Simulation summary

formula	space group	functional	result
Al4InP5	R3m	HSE06 hybrid DFT	calculated bandgap energy 1.78 eV
PO2Cl3	P2_1	r²SCAN+D4	calculated minimum vertical gap between the valence and conduction bands 3.53 eV